Calculated properties

Compound & Case & Functional & Remark & ρ [g/cm³] & Effective phonon frequency of the polar modes [1/cm] \\
\hline
tetragonal (P42/nmc) Hf0.5Zr0.5O2 with Lu on 6.25% of the cation sites and compensating vacancies on 1.56% of the O sites & clamped to the polar phase's (001) plane at 0% biaxial strain, in its own lowest orientation, one quasi-random Hf15Zr15Lu2O63 cell & r²SCAN+rVV10 & the tetragonal cell is distorted, and is tetragonal only on average & 8.309 & 218 \\